Computed values

| Formula | Space group | Case | Theory | Remark | Result |
|---|---|---|---|---|---|
| (2×1) Si(001) with H termination everywhere else | - | band of the twist of GeH2 bonded to two Si (mixed with the wag of GeH2 bonded to two Si; one mode per cell) at the reacting site before the step Cl* + H* → HCl(g) (with one atom from each of two neighbouring top atoms that aren't dimerised (GeH-Cl and GeH-H); each site atom also has an outer H), supercell cross-section 2.4 nm² | r2SCAN+rVV10 | - | harmonic wavenumber 571 cm-1; harmonic wavenumber with D in place of H 405 cm-1 |
| bixbyite In₂O₃ | Ia-3 | complex formed by In-site Ga and the H interstitial, charge +1, C1 symmetry, local vibrational mode: the 3rd highest of 4, a bend or wag of H across its bond to O | HSE06 at r2SCAN's lattice | - | harmonic wavenumber 934 cm-1 |
| a-SiO₂ surface at a coverage of 4.1 OH/nm² | - | band of the Si-H stretch of SiH3 bonded to O (the lower in wavenumber of 2 such; one mode per cell) at the reacting site after the step O-H* + SiH3(NiPr2) → O-SiH3* + HNiPr2, supercell cross-section 1.5 nm² | DFT-PBEsol | such values missed their lab check in r2SCAN+rVV10; one small patch, and a learned potential made the glass; the product may have lower forms | harmonic wavenumber 2089 cm-1 |
| hydroxyl-terminated monoclinic HfO₂(-111) with 2.3 terminal and 2.3 bridged OH per nm² | - | gain peak (mostly the O-H stretch of hydrogen-bonded OH bonded to two Hf) in the infrared difference spectrum (after less before, reacting groups only, field normal to the surface, 20 cm-1 line width) of the step O-H* + HfBr4 → O-HfBr3* + HBr, supercell cross-section 1.3 nm² | r2SCAN+rVV10 | such values missed their lab check in r2SCAN+rVV10; the product may have lower forms | harmonic wavenumber 3058 cm-1 |
| (0001)-oriented α-Al₂O₃ with a hydroxylated surface (15.3 bridging OH sites/nm²) | - | band of the antisymmetric Mo-F stretch of F bonded to Mo (the lower in wavenumber of 2 such; 2 modes per cell) at the reacting site after the step O-MoF5* + H2O → O-MoF4(OH)* + HF (earlier: MoF6 binds at O-H and loses F as HF), supercell cross-section 1.4 nm² | DFT-PBEsol | such values missed their lab check in r2SCAN+rVV10; the product may have lower forms; less sure, as it couples to atoms that were held | harmonic wavenumber (intensity-weighted mean) 559 cm-1 |
| otherwise H-terminated Ge(110) | - | band of the scissor of SiH2 bonded to Ge and Si (one mode per cell) at the reacting site after the step Si2H6(g) → Si2H5* + H* (at two bonded surface atoms (bare Ge and bare Ge)), supercell cross-section 1.4 nm² | r2SCAN+rVV10 | the product may have lower forms | harmonic wavenumber 907 cm-1; harmonic wavenumber with D in place of H 661 cm-1 |
| β-Si₃N₄(0001) with surface densities of 6.0 nm⁻² for NH₂ and 6.0 nm⁻² for NH | - | band of the rock of CH3 bonded to N (mixed with the antisymmetric Hf-N stretch of N bonded to two C and Hf; the 3rd highest in wavenumber of 3 such; 2 modes per cell) at the reacting site after the step N-H* + Hf(NMe2)4 → N-Hf(NMe2)3* + HNMe2, supercell cross-section 1.5 nm² | rev-vdW-DF2 | such values missed their lab check in r2SCAN+rVV10; the product may have lower forms | harmonic wavenumber (intensity-weighted mean) 504 cm-1 |
| otherwise H-covered 4H-SiC(000-1) with bilayer steps | - | band of the antisymmetric deformation of SiH3 bonded to Si (2 modes per cell) at the reacting site after the step SiH4(g) → SiH3* + H* (at an atom of a step's edge and the lower terrace's nearest (bare Si and bare C); with very narrow terraces), supercell cross-section 2.6 nm² | DFT-PBEsol | the product may have lower forms | harmonic wavenumber (intensity-weighted mean) 891 cm-1 |